Computed values

CuTeBiSe (R3m) | DFT-r2SCAN (remark: doubtful: two programs disagree under PBEsol) | calculated band gap E$_{g}$ 0.6 eV
La$_{2}$Co$_{4}$MgZn (Amm2), on the lattice of Sc2Co4MgZn | DFT-PBEsol | average nearest-neighbour interatomic distance 2.468 Å | average La-site bond length (14 nearest neighbors) 2.776 Å
argon (Fm$\bar{3}$m), at 4.5 GPa | revTPSS | average electron effective mass 0.49 m_0 [observed: Ar (solid, Fm-3m) at ambient pressure: electron mass 0.5 m_e (from Wannier series of Xe impurity, impurity exciton spectra)]
MnReIr$_{8}$ (P4/m), spins 120° spiral | AM05 | max. atomic spin moment m$_{s}$ 2.371 Bohr magnetons